Simulation summary

| crystal | system | method | remark | result |
|---|---|---|---|---|
| hydrogen-terminated germanium (111) with one Ge-H bond per top-layer atom | etch step (*Ge)Ge(OH)3 + HF(g) → *GeH + GeF(OH)3(g) (HF breaking the last Ge-Ge back bond; once the site has reacted with 2 H2O), 1.25 nm² surface cell | r²SCAN+rVV10 | may include the relief of strain in an etched pit | vibrational zero-point energy of the separated products relative to that of the separated reactants -0.03 eV |
| fluorinated α-Al2O3(0001), with 10.2 F per nm² | ligand transfer F* + Ga(CH3)3 → CH3* + GaF(CH3)2, which hands CH3 to a top Al atom (originally bonded to 2 O and 2 F), 1.37 nm² cell | r²SCAN+rVV10 | the starting site has a lower form | difference in zero-point vibrational energy between the separated products and the separated reactants 0.00 eV |
| Si(100)-(2×1), with one I on each dimer atom | etch step (*Si)2(*SiI)SiI + F(g) → (*Si)2SiIF + *SiI• (F• breaking the Si-Si dimer bond), 1.18 nm² cell | r²SCAN+rVV10 | includes the strain of a crowded layer | zero-point correction to ΔEr, infinitely separated reactants to product 0.05 eV |
| hydroxylated ZrO2(001) of the monoclinic phase, with 7.5 bridging OH groups per nm² | reaction O-H* + O-Zr(C5H5)(NMe2)2* → (O)2Zr(C5H5)(NMe2)* + HNMe2 (later ligand exchange; following O-H* + ZrCp(NMe2)3 → O-Zr(C5H5)(NMe2)2* + HNMe2; the grafted Zr is bonded to two O and one OH of the surface), 1.07 nm² supercell | r²SCAN+rVV10 | - | zero-point correction to ΔE_rxn to the separated products -0.02 eV |
| Si0.5Ge0.5(100)-(2×1), with one F on each dimer atom | etch step (*Ge)(*Si)(*SiF)GeF + F(g) → (*Ge)(*Si)GeF2 + *SiF• (F• breaking the Ge-Si dimer bond, from the Ge side), at a site where one Ge atom starts bonded to F at 1.74, Si at 2.40, Si at 2.47, Ge at 2.44 Å, 1.22 nm² cell | r²SCAN+rVV10 | one random arrangement of the alloy | zero-point correction to ΔEr, infinitely separated reactants to product 0.04 eV |
| clean monoclinic HfO2(-111) | reaction Zr(NMe2)4 → Zr(NMe2)3* + NMe2* (dissociative adsorption), 1.31 nm² surface cell | r²SCAN+rVV10 | other bonds change too | change in the product's energy relative to the separated reactants on including ZPE -0.02 eV |
| otherwise clean (110)-oriented GaAs surface | reaction AsH2* + H* → AsH* + H2(g) (elimination from an adsorbed fragment; the group's H leaves with the other site's H, and its As atom bonds to that site) at two bonded surface atoms (Ga-AsH2 and As-H), 1.35 nm² surface cell | r²SCAN+rVV10 | - | change in the reaction energy on including ZPE, with the products fully separated -0.13 eV |